Relaxed structures from a DFT study of In on Ga's site at the Ga core of the Lomer edge dislocation in GaP (F-43m)

They can include metastable forms and reference structures, such as a clean host or a free molecule. Learned potentials proposed many of the starting structures, and made any amorphous part.

The defect in the dipole's cell (Ga279InP280, charge +2), relaxed in r2SCAN:
560
Lattice="19.1433 -19.3605 -1.9294 19.1434 19.3605 1.9258 0 0 15.4207" pbc="T T T"
Ga 19.166 -17.301 -0.004
P 17.363 -15.865 -0.004
P 21.181 -15.92 -0.005
Ga 19.659 -11.77 -0.005
Ga 23.493 -11.807 -0.007
Ga 15.913 -11.668 -0.004
Ga 12.15 -11.503 -0.002
P 21.595 -10.389 -0.006
P 25.481 -10.442 -0.013
P 14.08 -10.255 -0.004
P 17.822 -10.331 -0.005
P 10.21 -10.248 -0.001
Ga 8.282 -6.417 0.002
Ga 12.129 -6.416 -0.004
Ga 15.886 -6.304 -0.006
Ga 19.609 -6.224 -0.004
Ga 23.458 -6.208 -0.004
Ga 27.384 -6.128 -0.003
Ga 31.322 -6.128 -0.003
P 10.207 -5.172 -0.001
P 6.454 -5.021 0.003
P 13.959 -5.019 -0.005
P 17.672 -4.84 -0.003
P 21.478 -4.825 -0.003
P 25.361 -4.77 -0.003
P 33.344 -4.771 -0.003
P 29.353 -4.657 -0.003
Ga 8.984 -1.204 -0.003
Ga 11.418 -1.206 -0.005
Ga 5.299 -0.8 -0.005
Ga 15.113 -0.801 -0.008
Ga 1.457 -0.713 -0.001
Ga 18.96 -0.715 -0.001
Ga 22.842 -0.67 -0.002
Ga 35.864 -0.669 -0.004
Ga 26.789 -0.575 -0.002
Ga 31.918 -0.574 -0.003
P 10.207 2.864 1.818
P 18.781 -18.644 1.925
Ga 21.383 -14.553 1.923
Ga 17.579 -14.506 1.923
P 23.384 -13.203 1.923
P 19.534 -13.136 1.922
P 15.834 -12.989 1.924
Ga 10.209 -8.961 1.927
Ga 14.078 -8.965 1.923
Ga 17.833 -8.993 1.922
Ga 21.607 -9.001 1.923
Ga 25.487 -9.021 1.924
P 8.272 -7.703 1.929
P 12.146 -7.702 1.925
P 15.951 -7.618 1.922
P 19.699 -7.59 1.923
P 23.534 -7.61 1.924
P 27.42 -7.564 1.925
Ga 10.198 -3.899 1.926
Ga 6.556 -3.713 1.932
Ga 13.851 -3.71 1.921
Ga 17.484 -3.486 1.924
Ga 21.298 -3.452 1.925
Ga 25.232 -3.373 1.925
Ga 33.475 -3.373 1.925
Ga 29.354 -3.226 1.925
P 8.451 -2.443 1.925
P 11.954 -2.445 1.926
P 4.9 -2.13 1.927
P 15.513 -2.13 1.926
P 19.296 -2.063 1.926
P 23.153 -2.031 1.926
P 35.551 -2.03 1.924
P 27.158 -1.926 1.925
P 31.549 -1.926 1.925
Ga 7.849 1.796 1.906
Ga 12.559 1.792 1.909
Ga 3.884 2.012 1.926
Ga 16.53 2.009 1.928
Ga 20.395 2.058 1.927
Ga 24.181 2.119 1.927
Ga 34.526 2.121 1.923
Ga 27.704 2.577 1.925
Ga 31.003 2.578 1.925
P 5.995 3.319 1.924
P 14.419 3.314 1.93
P 18.378 3.437 1.929
P 22.198 3.494 1.928
P 25.761 3.776 1.926
P 32.945 3.776 1.923
P 29.353 4.125 1.925
Ga 8.25 7.44 1.912
Ga 12.167 7.44 1.914
Ga 16.065 7.55 1.928
Ga 19.901 7.587 1.93
Ga 23.648 7.691 1.928
Ga 27.413 7.857 1.926
P 10.209 8.881 1.926
P 14.08 8.917 1.919
P 17.965 8.968 1.929
P 21.739 9.027 1.93
P 25.482 9.104 1.928
Ga 19.952 13.135 1.929
Ga 23.671 13.053 1.931
Ga 16.104 13.152 1.927
P 18.083 14.535 1.927
P 21.887 14.519 1.928
Ga 15.885 -6.303 3.849
Ga 19.166 -17.3 3.852
P 17.363 -15.865 3.851
P 21.181 -15.92 3.851
Ga 19.659 -11.77 3.85
Ga 23.493 -11.807 3.853
Ga 15.913 -11.668 3.851
Ga 12.15 -11.503 3.853
P 21.594 -10.389 3.851
P 25.481 -10.442 3.861
P 14.08 -10.255 3.851
P 17.821 -10.331 3.85
P 10.21 -10.248 3.854
Ga 8.282 -6.416 3.857
Ga 12.128 -6.415 3.851
Ga 19.608 -6.224 3.851
Ga 23.458 -6.208 3.853
Ga 27.384 -6.128 3.853
Ga 31.323 -6.128 3.854
P 10.207 -5.171 3.855
P 6.455 -5.02 3.859
P 13.959 -5.018 3.85
P 17.672 -4.84 3.852
P 21.478 -4.825 3.853
P 25.361 -4.77 3.853
P 33.344 -4.771 3.853
P 29.353 -4.657 3.853
Ga 8.985 -1.206 3.856
Ga 11.418 -1.208 3.854
Ga 5.307 -0.794 3.856
Ga 15.105 -0.796 3.853
Ga 1.458 -0.713 3.855
Ga 18.958 -0.715 3.854
Ga 22.841 -0.67 3.854
Ga 35.865 -0.668 3.851
Ga 26.789 -0.575 3.853
Ga 31.918 -0.574 3.852
P 7.416 0.496 3.852
P 12.997 0.49 3.858
P 3.51 0.667 3.853
P 16.905 0.664 3.856
P 20.78 0.715 3.855
P 24.664 0.788 3.854
P 34.042 0.79 3.851
P 28.233 1.298 3.853
P 30.473 1.298 3.852
In 10.207 4.435 3.855
Ga 6.121 4.715 3.853
Ga 14.292 4.711 3.857
Ga 18.175 4.805 3.857
Ga 21.983 4.852 3.856
Ga 25.664 5.095 3.854
Ga 33.043 5.096 3.851
Ga 29.353 5.37 3.852
P 8.149 6.042 3.854
P 12.267 6.041 3.856
P 16.175 6.152 3.858
P 20.027 6.221 3.858
P 23.728 6.37 3.856
P 27.421 6.578 3.854
P 31.285 6.578 3.851
Ga 10.209 10.327 3.855
Ga 14.075 10.339 3.856
Ga 17.953 10.357 3.857
Ga 21.726 10.365 3.858
Ga 25.481 10.394 3.856
P 16.028 11.749 3.856
P 23.608 11.74 3.858
P 12.141 11.796 3.855
P 19.861 11.768 3.857
Ga 18.263 15.909 3.854
Ga 22.074 15.874 3.856
P 20.263 17.298 3.853
P 18.78 -18.644 5.78
Ga 21.398 -14.553 5.778
Ga 17.585 -14.506 5.779
P 23.41 -13.208 5.777
P 19.544 -13.137 5.778
P 15.838 -12.99 5.779
Ga 10.209 -8.961 5.782
Ga 14.078 -8.965 5.778
Ga 17.833 -8.993 5.778
Ga 21.607 -9 5.779
Ga 25.483 -9.017 5.786
P 8.272 -7.703 5.784
P 12.146 -7.702 5.779
P 15.951 -7.618 5.777
P 19.698 -7.59 5.779
P 23.532 -7.608 5.783
P 27.42 -7.564 5.782
Ga 10.198 -3.899 5.783
Ga 6.556 -3.713 5.788
Ga 13.851 -3.71 5.777
Ga 17.484 -3.486 5.779
Ga 21.298 -3.452 5.781
Ga 25.232 -3.373 5.781
Ga 33.475 -3.373 5.781
Ga 29.354 -3.225 5.781
P 8.451 -2.443 5.784
P 11.954 -2.445 5.785
P 4.9 -2.13 5.783
P 15.513 -2.13 5.782
P 19.296 -2.063 5.782
P 23.153 -2.031 5.781
P 35.551 -2.03 5.779
P 27.158 -1.926 5.781
P 31.549 -1.926 5.78
Ga 7.849 1.796 5.801
Ga 12.559 1.792 5.804
Ga 3.884 2.012 5.781
Ga 16.53 2.009 5.784
Ga 20.395 2.058 5.783
Ga 24.181 2.119 5.782
Ga 34.526 2.121 5.778
Ga 27.704 2.577 5.78
Ga 31.003 2.578 5.78
P 5.995 3.319 5.779
P 14.418 3.313 5.786
P 18.378 3.437 5.785
P 22.198 3.494 5.784
P 25.761 3.776 5.782
P 32.945 3.776 5.779
P 29.353 4.126 5.78
Ga 8.25 7.44 5.796
Ga 12.167 7.44 5.797
Ga 16.065 7.55 5.787
Ga 19.901 7.587 5.785
Ga 23.648 7.691 5.784
Ga 27.413 7.857 5.781
P 10.209 8.881 5.783
P 14.08 8.917 5.793
P 17.965 8.968 5.786
P 21.739 9.027 5.785
P 25.482 9.104 5.784
Ga 19.952 13.136 5.784
Ga 23.671 13.054 5.786
Ga 16.104 13.152 5.784
P 18.083 14.535 5.782
P 21.888 14.519 5.783
P 10.207 2.864 5.891
Ga 19.167 -17.3 7.707
P 17.364 -15.864 7.706
P 21.182 -15.919 7.706
Ga 19.663 -11.771 7.705
Ga 23.5 -11.809 7.705
Ga 15.915 -11.668 7.706
Ga 12.15 -11.503 7.708
P 25.496 -10.46 7.706
P 21.6 -10.391 7.705
P 14.081 -10.256 7.706
P 17.824 -10.332 7.705
P 10.21 -10.249 7.709
Ga 8.282 -6.416 7.712
Ga 12.129 -6.416 7.707
Ga 15.886 -6.304 7.704
Ga 19.609 -6.224 7.707
Ga 23.458 -6.207 7.71
Ga 27.384 -6.128 7.709
Ga 31.322 -6.128 7.709
P 10.207 -5.172 7.71
P 6.454 -5.021 7.714
P 13.959 -5.019 7.706
P 17.672 -4.84 7.707
P 21.477 -4.825 7.709
P 25.361 -4.77 7.708
P 33.344 -4.771 7.709
P 29.353 -4.656 7.709
Ga 8.984 -1.204 7.714
Ga 11.418 -1.206 7.712
Ga 5.299 -0.8 7.717
Ga 15.112 -0.801 7.714
Ga 1.457 -0.713 7.71
Ga 18.96 -0.714 7.709
Ga 22.842 -0.669 7.709
Ga 35.864 -0.668 7.707
Ga 26.789 -0.575 7.708
Ga 31.918 -0.574 7.707
P 7.402 0.486 7.722
P 13.011 0.48 7.728
P 3.507 0.667 7.709
P 16.908 0.664 7.712
P 20.781 0.715 7.711
P 24.664 0.789 7.71
P 34.042 0.79 7.706
P 28.233 1.298 7.708
P 30.473 1.299 7.708
Ga 10.208 4.432 7.733
Ga 6.157 4.709 7.707
Ga 14.256 4.705 7.711
Ga 18.16 4.804 7.712
Ga 21.977 4.852 7.711
Ga 25.661 5.095 7.709
Ga 33.045 5.096 7.706
Ga 29.353 5.37 7.708
P 8.251 5.961 7.706
P 12.165 5.961 7.708
P 16.149 6.148 7.713
P 20.017 6.219 7.713
P 23.724 6.369 7.711
P 27.42 6.577 7.709
P 31.286 6.578 7.706
Ga 10.209 10.326 7.711
Ga 14.078 10.343 7.717
Ga 17.953 10.358 7.713
Ga 21.726 10.365 7.713
Ga 25.481 10.394 7.711
P 23.608 11.74 7.713
P 12.142 11.796 7.712
P 16.03 11.751 7.714
P 19.861 11.768 7.712
Ga 18.263 15.909 7.71
Ga 22.074 15.874 7.711
P 20.263 17.298 7.708
P 18.781 -18.644 9.635
Ga 21.399 -14.552 9.633
Ga 17.585 -14.506 9.634
P 23.41 -13.207 9.633
P 19.544 -13.137 9.633
P 15.838 -12.99 9.634
Ga 10.209 -8.961 9.637
Ga 14.079 -8.966 9.633
Ga 17.835 -8.994 9.632
Ga 21.61 -9.002 9.633
Ga 25.491 -9.029 9.635
P 8.271 -7.704 9.639
P 12.147 -7.703 9.634
P 15.953 -7.619 9.632
P 19.701 -7.592 9.633
P 23.538 -7.614 9.634
P 27.421 -7.566 9.635
Ga 10.199 -3.9 9.639
Ga 6.556 -3.714 9.643
Ga 13.851 -3.711 9.632
Ga 17.485 -3.488 9.636
Ga 21.298 -3.451 9.636
Ga 25.232 -3.372 9.636
Ga 33.474 -3.372 9.636
Ga 29.354 -3.224 9.636
P 8.451 -2.445 9.639
P 11.954 -2.447 9.64
P 4.898 -2.134 9.641
P 15.515 -2.134 9.64
P 19.296 -2.062 9.637
P 23.153 -2.03 9.636
P 35.551 -2.03 9.635
P 27.158 -1.925 9.636
P 31.548 -1.925 9.635
Ga 7.857 1.822 9.64
Ga 12.551 1.819 9.643
Ga 3.882 2.012 9.636
Ga 16.53 2.009 9.638
Ga 20.394 2.059 9.638
Ga 24.18 2.12 9.637
Ga 34.526 2.122 9.633
Ga 27.703 2.578 9.636
Ga 31.003 2.578 9.635
P 5.992 3.322 9.635
P 14.422 3.317 9.641
P 18.377 3.438 9.64
P 22.197 3.494 9.639
P 25.76 3.776 9.637
P 32.945 3.777 9.634
P 29.353 4.126 9.635
Ga 8.272 7.411 9.635
Ga 12.145 7.411 9.637
Ga 16.058 7.548 9.64
Ga 19.897 7.586 9.64
Ga 23.646 7.691 9.639
Ga 27.413 7.857 9.636
P 10.209 8.877 9.637
P 14.065 8.899 9.638
P 17.96 8.965 9.64
P 21.736 9.026 9.64
P 25.481 9.103 9.638
Ga 19.951 13.135 9.64
Ga 23.671 13.054 9.641
Ga 16.104 13.153 9.641
P 18.083 14.536 9.639
P 21.887 14.519 9.638
P 10.207 2.971 9.655
Ga 19.166 -17.3 11.562
P 17.364 -15.864 11.561
P 21.182 -15.919 11.561
Ga 19.663 -11.771 11.56
Ga 23.5 -11.809 11.561
Ga 15.915 -11.668 11.561
Ga 12.15 -11.503 11.563
P 25.496 -10.46 11.563
P 21.6 -10.391 11.561
P 14.081 -10.256 11.561
P 17.824 -10.332 11.56
P 10.21 -10.249 11.564
Ga 8.281 -6.418 11.567
Ga 12.129 -6.417 11.562
Ga 15.886 -6.305 11.559
Ga 19.61 -6.225 11.561
Ga 23.458 -6.207 11.56
Ga 27.384 -6.128 11.562
Ga 31.322 -6.128 11.562
P 10.207 -5.175 11.565
P 6.454 -5.023 11.569
P 13.959 -5.021 11.561
P 17.674 -4.843 11.562
P 21.478 -4.825 11.562
P 25.362 -4.77 11.562
P 33.344 -4.771 11.562
P 29.353 -4.657 11.562
Ga 8.985 -1.203 11.566
Ga 11.417 -1.204 11.564
Ga 5.306 -0.794 11.566
Ga 15.106 -0.795 11.564
Ga 1.458 -0.713 11.565
Ga 18.959 -0.714 11.564
Ga 22.841 -0.669 11.564
Ga 35.865 -0.668 11.562
Ga 26.789 -0.575 11.564
Ga 31.918 -0.574 11.562
P 7.415 0.498 11.563
P 12.998 0.492 11.568
P 3.51 0.667 11.564
P 16.906 0.665 11.567
P 20.78 0.715 11.566
P 24.664 0.789 11.565
P 34.042 0.79 11.561
P 28.233 1.299 11.563
P 30.473 1.299 11.563
Ga 10.208 4.448 11.565
Ga 6.157 4.71 11.563
Ga 14.256 4.706 11.567
Ga 18.159 4.805 11.567
Ga 21.976 4.853 11.567
Ga 25.661 5.095 11.564
Ga 33.045 5.096 11.561
Ga 29.353 5.37 11.563
P 8.25 5.964 11.564
P 12.166 5.963 11.566
P 16.148 6.149 11.568
P 20.016 6.219 11.568
P 23.724 6.369 11.566
P 27.42 6.577 11.564
P 31.286 6.578 11.561
Ga 10.209 10.323 11.565
Ga 14.07 10.331 11.566
Ga 17.95 10.356 11.567
Ga 21.724 10.364 11.568
Ga 25.481 10.393 11.566
P 16.024 11.745 11.566
P 23.607 11.739 11.568
P 12.141 11.794 11.565
P 19.859 11.766 11.566
Ga 18.264 15.91 11.565
Ga 22.072 15.872 11.567
P 20.263 17.299 11.564
P 18.78 -18.644 13.49
Ga 21.398 -14.553 13.489
Ga 17.585 -14.506 13.489
P 23.41 -13.208 13.488
P 19.544 -13.137 13.488
P 15.838 -12.99 13.489
Ga 10.209 -8.961 13.492
Ga 14.079 -8.966 13.489
Ga 17.834 -8.993 13.487
Ga 21.607 -9 13.487
Ga 25.483 -9.017 13.483
P 8.271 -7.704 13.495
P 12.147 -7.703 13.49
P 15.952 -7.618 13.488
P 19.699 -7.591 13.489
P 23.532 -7.608 13.486
P 27.42 -7.564 13.489
Ga 10.199 -3.901 13.491
Ga 6.556 -3.715 13.497
Ga 13.851 -3.711 13.487
Ga 17.486 -3.488 13.488
Ga 21.299 -3.453 13.49
Ga 25.232 -3.373 13.49
Ga 33.474 -3.373 13.49
Ga 29.354 -3.225 13.49
P 8.451 -2.445 13.49
P 11.954 -2.447 13.491
P 4.898 -2.134 13.489
P 15.515 -2.134 13.488
P 19.297 -2.063 13.492
P 23.154 -2.031 13.491
P 35.551 -2.03 13.489
P 27.158 -1.926 13.491
P 31.549 -1.926 13.49
Ga 7.857 1.822 13.487
Ga 12.551 1.819 13.49
Ga 3.882 2.012 13.492
Ga 16.531 2.009 13.494
Ga 20.394 2.059 13.493
Ga 24.18 2.12 13.493
Ga 34.526 2.122 13.489
Ga 27.703 2.578 13.491
Ga 31.003 2.578 13.49
P 10.207 2.971 13.475
P 5.992 3.322 13.49
P 14.422 3.317 13.496
P 18.377 3.438 13.495
P 22.197 3.494 13.494
P 25.76 3.776 13.492
P 32.945 3.777 13.489
P 29.353 4.126 13.49
Ga 8.272 7.411 13.493
Ga 12.145 7.411 13.495
Ga 16.058 7.548 13.495
Ga 19.897 7.586 13.495
Ga 23.646 7.691 13.494
Ga 27.413 7.857 13.492
P 10.209 8.877 13.493
P 14.065 8.899 13.494
P 17.96 8.965 13.495
P 21.736 9.026 13.495
P 25.481 9.103 13.494
Ga 19.95 13.134 13.494
Ga 23.67 13.053 13.496
Ga 16.104 13.153 13.491
P 18.083 14.535 13.491
P 21.886 14.516 13.493
P 7.402 0.486 15.403
P 13.011 0.48 15.409
P 3.507 0.666 15.418
P 16.908 0.664 15.421
P 20.781 0.715 15.42
P 24.664 0.788 15.42
P 34.042 0.79 15.416
P 28.233 1.298 15.418
P 30.473 1.298 15.418
Ga 10.208 4.432 15.397
Ga 6.157 4.709 15.419
Ga 14.256 4.705 15.424
Ga 18.16 4.804 15.423
Ga 21.977 4.852 15.422
Ga 25.661 5.095 15.42
Ga 33.045 5.096 15.417
Ga 29.353 5.37 15.418
P 8.251 5.961 15.422
P 12.165 5.961 15.424
P 16.149 6.148 15.424
P 20.017 6.219 15.423
P 23.724 6.369 15.421
P 27.42 6.578 15.419
P 31.286 6.578 15.417
Ga 10.209 10.326 15.419
Ga 14.078 10.343 15.415
Ga 17.953 10.357 15.422
Ga 21.725 10.364 15.423
Ga 25.481 10.394 15.422
P 23.608 11.739 15.423
P 12.142 11.796 15.419
P 16.029 11.751 15.418
P 19.861 11.767 15.422
Ga 18.262 15.908 15.42
Ga 22.072 15.872 15.419
P 20.262 17.298 15.418
